[LDA (VWN)] BN (P6̄m2), relaxed from the WC structure type: average DOS within approximately ±0.2 eV of the Fermi level = 0.218 states/eV per atom, Fermi velocity averaged over the Fermi surface = 8.631 10⁵ m/s